NaNbN2 in R-3m by DFT (r2SCAN) => density 4.98 g/cc, energy relative to the most stable decomposition products 14 meV atom⁻¹
Mn3Si2Se6 in P-31c by DFT (r2SCAN) => density 4.66 g/cc, energy relative to the most stable decomposition products 7 meV atom⁻¹, energy of cohesion 3.83 eV per atom
Au2GeF8 in P-1 by r2SCAN+rVV10 => density 6.95 g/cc, energy relative to the most stable decomposition products 13 meV atom⁻¹, energy of cohesion 3.44 eV per atom
rock-salt YSb by r2SCAN+rVV10 => density 5.92 g/cc, energy relative to the most stable decomposition products -293 meV atom⁻¹, energy of cohesion 4.97 eV per atom, density of states at the Fermi level 0.11 per eV per atom; vs experiment: density 5.97 g/cm³ (298 K), cohesive energy 911 kJ/mol (heats of formation)
Cu2CdSiSe4 in Pmn21 by DFT (r2SCAN) => density 5.40 g/cc, energy relative to the most stable decomposition products -2 meV atom⁻¹, energy of cohesion 3.43 eV per atom
Si5Se6 in R-3m, without spin polarization by r2SCAN+D4 => density 3.72 g/cc
GeSe2 in Pa-3 by DFT (r2SCAN) => density 5.87 g/cc, energy relative to the most stable decomposition products 412 meV atom⁻¹, energy of cohesion 2.88 eV per atom, density of states at the Fermi level 0.63 per eV per atom; vs experiment: GeSe2 (layered, α-GeS2 type, P21/c): density 4.39 g/cm³; GeSe2 (phase not stated): cohesive energy 3.14 eV per atom (heats of formation)
AuSi in Cmcm by DFT (r2SCAN) => density 9.62 g/cc, energy relative to the most stable decomposition products 80 meV atom⁻¹, energy of cohesion 3.98 eV per atom, density of states at the Fermi level 0.35 per eV per atom